First-principles data

gaseous CFBr2⁻, anion of: dibromofluoromethyl radical by ωB97M-V//ωB97X-D3(BJ) → ground-state multiplicity 1
gaseous Ru(OH)2F4 by ωB97M-V//ωB97X-D3(BJ) (remark: spin-contaminated) → ground-state multiplicity 3
gaseous Mo(EtCp)(NO)⁻, anion of: (ethylcyclopentadienyl)(nitrosyl)molybdenum by ωB97M-V//ωB97X-D3(BJ) → ground-state multiplicity 4
gaseous Pb(OH)⁻, anion of: hydroxolead by ωB97M-V//ωB97X-D3(BJ) → ground-state multiplicity 3
gaseous Bi(vinyl)2⁻, anion of: divinylbismuth by ωB97M-V//ωB97X-D3(BJ) → ground-state multiplicity 1
gaseous SbHMe⁺, cation of: hydrido(methyl)antimony by ωB97M-V//ωB97X-D3(BJ) → ground-state multiplicity 1
gaseous CBr3 by ωB97M-V//PBE0-D3(BJ) → spin multiplicity of the ground state 2
gaseous IrF(NH2)⁺, cation of: amidofluoroiridium by ωB97M-V//ωB97X-D3(BJ) → ground-state multiplicity 3
gaseous TiCl(NH2)2⁺, cation of: diamidochlorotitanium by ωB97M-V//ωB97X-D3(BJ) → ground-state multiplicity 1
gaseous SiCpH2⁺, cation of: (cyclopentadienyl)dihydridosilicon by ωB97M-V//ωB97X-D3(BJ) → ground-state multiplicity 1
gaseous Mn(O2CH)⁻, anion of: (formato)manganese by ωB97M-V//ωB97X-D3(BJ) → ground-state multiplicity 6
gaseous NiCp2, name: bis(cyclopentadienyl)nickel by ωB97M-V//ωB97X-D3(BJ) → ground-state multiplicity 3
gaseous CoH(CO), name: carbonylhydridocobalt by ωB97M-V//ωB97X-D3(BJ) → ground-state multiplicity 3
gaseous NiPr⁺, rearranged, cation of: isopropylnitrene by ωB97M-V//ωB97X-D3(BJ) → ground-state multiplicity 2
gaseous CoCp(CO)⁺, cation of: carbonyl(cyclopentadienyl)cobalt by ωB97M-V//ωB97X-D3(BJ) (remark: a ground state's spin is unsure) → ground-state multiplicity 4
gaseous IrMeF3⁺, cation of: trifluoro(methyl)iridium by ωB97M-V//ωB97X-D3(BJ) → ground-state multiplicity 1
gaseous Pd(allyl)(hfac), hfac: hexafluoroacetylacetonato by ωB97M-V//PBE0-D3(BJ) → spin multiplicity of the ground state 1
gaseous SnHI, name: hydridoiodotin by ωB97M-V//ωB97X-D3(BJ) → ground-state multiplicity 1
gaseous Co(EtCp)2 by ωB97M-V//PBE0-D3(BJ) (remark: a ground state's spin is unsure) → spin multiplicity of the ground state 2
gaseous Rh(iPr-amd)(CO)2, iPr-amd: N,N'-diisopropylacetamidinato by ωB97M-V//PBE0-D3(BJ) → spin multiplicity of the ground state 1
gaseous FeI(CO)⁺, cation of: carbonyliodoiron by ωB97M-V//ωB97X-D3(BJ) → ground-state multiplicity 5
gaseous AsOCl2⁺, cation of: dichlorooxoarsenic by ωB97M-V//ωB97X-D3(BJ) → ground-state multiplicity 1
gaseous BiOCl, name: chlorooxobismuth by ωB97M-V//ωB97X-D3(BJ) → ground-state multiplicity 1
gaseous CoMe(CO)3, name: tricarbonyl(methyl)cobalt by ωB97M-V//ωB97X-D3(BJ) (remark: a ground state's spin is unsure) → ground-state multiplicity 1